First-principles data

| compound | space group | system | theory | remark | result |
|---|---|---|---|---|---|
| Cs5KSb2 | P-6m2 | - | LAK | doubtful: it includes the strain energy of another functional's geometry | enthalpy of formation -0.5 eV atom⁻¹ |
| Pb2RuTaO6 | P4/mmm | at 15 gigapascals | PBEsol | - | average DOS within approximately ±0.2 eV of the Fermi level 0.335 states/eV per atom; near-EF spin polarization -23.41 %; largest local magnetic moment (spin contribution) 0.427 μ_B |
| BaCa2CdSi2O8 | P-3m1 | - | SevenNet-0 (machine-learned potential) | - | lowest optical-branch frequency at the BZ center (negative for an imaginary mode) -190.3 1/cm |
| Zr3TiO8 | P-43m | - | r2SCAN | - | enthalpy of formation -3.7 eV atom⁻¹ |
| V6AlSn | Pm-3 | - | HSE06 | - | total magnetic moment per atom 0.4 μB per atom |
| Ba3CaHf2S8 | P-3m1 | - | LDA | - | hole conductivity effective mass (directional harmonic mean) 0.887 m_e |
| MgV2S4 | Pnnm | - | PET-OMat-S (machine-learned potential) | - | bulk modulus 90 GPa |
| Li2GeSe3 | Cc | - | r2SCAN | - | average nearest-neighbor distance at the 4-coordinate Li site 2.561 angstrom |